HfZrO4 (hafnium zirconate) in No. 7, (W_Hf + La_Zr) complex, polar orthorhombic phase, Hf and Zr in alternate (001) planes, charge 0, spin 1/2, about C1 symmetry, nucleus: Hf with 7 O at 2.04 to 2.25 Å, 3.84 Å from the atom with the most spin
functional: hybrid DFT (HSE06)
remark: hardly checked against measurements for such a metal; the isotropic part lacks core polarization
¹⁷⁷Hf principal hyperfine coupling constant (smallest in magnitude): 3.76 MHz
¹⁷⁷Hf HFC principal value Aii (second largest in magnitude): 3.86 MHz
largest-magnitude principal value of the ¹⁷⁷Hf hyperfine tensor: 5.10 MHz

monoclinic hafnium dioxide in No. 14, (F_i + Nb_Hf) complex, charge -1, spin 1/2, about C1 symmetry, nucleus: Hf with 7 O at 2.05 to 2.26 Å, 3.42 Å from the atom with the most spin
functional: hybrid DFT (HSE06)
Voronoi spin population of the atom: 0.006 electrons
d-projected spin magnetization within the atom's PAW sphere: 0.006 electrons

non-crystalline In-Ga oxide of metal composition In:Ga = 1:5, O atom (bonded to 3 Ga; 2.59 Å from the defect) at interstitial H (charge -1; as H on metal; nearest metals Ga at 1.9 Å, In at 1.9 Å, Ga at 3.0 Å, Ga at 3.2 Å and Ga at 3.5 Å)
functional: DFT (r2SCAN)
remark: not checked against measurements; a learned potential made the glass; usually not the lowest form at this charge; without the cell's charged background, about 0.2 eV higher per unit of positive charge; with the core hole its sign may differ
initial-state O 1s binding energy relative to the average for oxygen in the defect-free film: 0.24 eV
O 1s binding energy shift without final-state effects, relative to the same atom in the absence of the defect: 0.30 eV

α-cristobalite SiO2(101) with 4.9 single silanols per nm², band of the O-H stretch of hydrogen-bonded OH bonded to Si (the lower in wavenumber of 2 such; one mode per cell) at the reacting site before the step Zr-O-H* + HfCl4 → Zr-O-HfCl3* + HCl (earlier: ZrCl4 binds at O-H and loses Cl as HCl, then H2O replaces the grafted group's Cl with OH, releasing HCl (three times)), 1.6 nm² cell
functional: DFT (PBEsol)
remark: not checked against measurements
integrated IR absorption intensity per cell, polarised along the surface normal: 140 km/mol

Si (elemental silicon), (Bi_Si + Au_Si) complex, spin magnetic moments of 0 and 1 μB in charge states 0 and -1, respectively
functional: DFT (r2SCAN)
remark: the spin is unsure; from an extrapolated curve; such barriers missed their lab check, and real ones can be far lower
ΔEb for hole capture, q = -1 (classical, from potential energy curves along the configuration coordinate): 0.42 eV

MgZnO2 (Pmc2₁) with 6.25% Sb substitution for Mg (1.3×10²¹ cm⁻³), ordered (non-random) alloy, ordered array of neutral dopants, undoped-host r2SCAN cell, site point group Cs, SOC off
functional: LAK on r2SCAN geometries
remark: not checked against measurements; another form is close in energy, and other methods may prefer it
calculated Ē_IB − E_VBM of the lowest in-gap impurity band: 0.09 eV
calculated EIB,bottom − EV for the lowest impurity band in the gap: 0.04 eV
calculated top of the lowest impurity band in the gap above the valence band edge: 0.13 eV
filling of the lowest impurity band in the gap: 100 %
Sb contribution to the lowest impurity band within the band gap: 0.0 %
share on Sb's neighbours of the lowest impurity band in the gap: 19 %

a single Ta adatom on Mo(110) under 1.5% of biaxial compression
functional: RPBE
remark: the same calculation in r2SCAN+rVV10 missed its lab check on metal adatoms
adsorption energy relative to the free atom (negative = bound): -6.356 eV

diffusion of carbon in bulk copper
functional: DFT (PBEsol)
remark: the same calculation in r2SCAN missed its lab check
Arrhenius activation energy for diffusion, including any point-defect formation term: 1.20 eV

bare Cu2O(111), Si atom (bonded to 3 C and Cl) of intact adsorbed SiMe3Cl, coverage 0.81 per nm²
functional: r2SCAN ΔSCF on r2SCAN+rVV10 geometries
remark: not checked against measurements; another termination may be more stable; the surface is metastable, as it has a lower form; includes a rearrangement of the slab; at best metastable, as a reacted form is lower
initial-state Si 2p3/2 binding energy shift vs. Si bonded to 3 C and Cl in gas-phase SiMe3Cl: 1.42 eV

polar orthorhombic (Pca21) HfO2 with Sr on 3.12% of the cation sites and Nb on 6.25% of the cation sites, zero stress, single Hf29Nb2SrO64 SQS, single domain, axis 1 ∥ long axis, axis 3 ∥ P (fluorite reference)
functional: DFT (r2SCAN)
remark: not checked against measurements
elastic constant C11: 357 GPa
elastic constant C22: 398 GPa
elastic constant C33: 388 GPa
elastic constant C23: 129 GPa
elastic constant C13: 103 GPa
elastic constant C12: 137 GPa

bond scission of adsorbed CF3CO that gives CCF3* and O* on rhodium (100)
functional: harmonic transition-state theory on optB88-vdW//rev-vdW-DF2
remark: the same calculation in rev-vdW-DF2 missed its lab check on barriers
log10(k1/s⁻¹), forward step, T = 200 °C: 2.6
log10(k1/s⁻¹), forward step, T = 300 °C: 4.5
log10(k1/s⁻¹), forward step, T = 400 °C: 5.8
log10 of the backward rate constant in site⁻¹ s⁻¹ at 300 °C and unit coverages: 1.8

hydroxylated hexagonal La2O3(0001), with 10.0 OH per nm², surface O atom (bonded to 3 La, and to W of the adsorbate; 0.7 Å below the adsorbate-free surface's top heavy atom) beside the adsorbed product of the step O-H* + WF6 → O-WF5* + HF, coverage 0.83 per nm²
functional: r2SCAN on r2SCAN+rVV10 geometries
remark: one of several forms of this termination; the surface is metastable, as it has a lower form; the product may have lower forms
initial-state Bader charge of O (no core hole): -1.16 e

bcc W Σ3 (112)[1-10] symmetric tilt grain boundary containing Mg solute, solute on the W site 1.4 Å away from the interface plane, boundary area of 0.74 nm² per solute atom
functional: DFT (r2SCAN)
remark: this method missed its lab check
dopant or impurity segregation energy, bulk W substitutional site as zero (negative if trapped): -0.12 eV

Pca2_1 ZrO2:(Y,Gd) with 3.12% Y and 3.12% Gd on the cation sublattice and 1.56% charge-compensating V_O on the O sublattice, zero stress, one Zr30YGdO63 special quasirandom structure (SQS)
functional: hybrid DFT (HSE06)
remark: not checked against measurements
Hill-averaged bulk modulus: 201 GPa
G_VRH: 99 GPa

first transition state in the aqueous cleavage of the Si-Si bond of Si(OH)3-Si(SiH3)3 (a cluster model of silicon) by HF, 3 further explicit waters, etchant at 1 mol/L, associative path; at this point: Si-F forms
functional: B3LYP-D4/C-PCM
interatomic distance r(Si-Si) for the bond to the departing group: 2.336 Å
imaginary-mode frequency νi (magnitude): 154 cm⁻¹
Si-F distance (forming bond): 2.189 Å
angle between the forming bond and the leaving-group bond: 80 degrees

cell of 16 MgO formula units in the NaCl structure with 8 Zn substituting for Mg, single quasirandom supercell, lattice fixed at its zero-stress parameters, P1 symmetry, a ≤ b ≤ c in pseudocubic notation, single-domain state at 0 K
functional: DFT (LDA)
remark: the same calculation in r2SCAN+rVV10 missed its lab check; r2SCAN+rVV10 misses the rise in permittivity seen in real (Be,Mg)O films
orientationally averaged static dielectric constant: 15.1
εa(0): 14.9
zero-frequency dielectric constant for E ∥ b: 15.1
static εr along c: 15.2